Computed values

At the DFT (PBE) level, In₂GaAlSb₄ (R3m, no. 160) (-0.5% uniaxial strain along [11-20]) shows a volume of 33.2 Å³ per atom. At the DFT (r2SCAN) level, Hf₃Ti₂MoN₆ (Pm, no. 6) (-2.4% biaxial strain in the (010) plane) shows a longest distance from N to its first shell of neighbours of 2.252 Å and a strain normal to the (010) plane of 1.721 %. According to DFT (PBE), TaTiSi2 (R-3m) has a density of states within about 0.2 eV of the Fermi level of 0.600 states/eV per atom and a mean Fermi velocity of 4.072 10⁵ m/s. According to EAM (force field), D022 tantalum trialuminide (I4/mmm, no. 139) (-2% uniaxial strain along [001]) has a lowest optical phonon at the zone centre (negative if imaginary) of 117.5 cm⁻¹. According to DFT (LDA), GeBiSbSe₄ (R3m, no. 160) (+1.5% biaxial strain in the (0001) plane) has a lattice constant a of 3.893 Å, a lattice constant c of 38.05 Å, a density of 7.175 g/cm³, a mean distance to the nearest neighbour of 2.760 Å, a shortest distance from Se to its first shell of neighbours of 2.662 Å and a longest distance from Se to its first shell of neighbours of 3.000 Å. At the DFT (PBE) level, Sc3In2N5 (C2/m) (+1% uniaxial strain along [001], other dimensions held) (remark: doubtful: the differences between the cells may be largely numerical noise or rounding) shows an electron effective mass of 0.51 electron masses. At the DFT (PBEsol) level, PdNi (P-3m1) (-2% biaxial strain in the (0001) plane) shows a volume of 12.5 Å³ per atom. At the PET-OMat-S (machine-learned potential) level, ZrTi2NiSi4 (Pm) (+4.5% shear strain between [100] and [010]) shows an energy relative to the unstrained cell of 5.512 meV/atom and a shear stress of 2.643 GPa.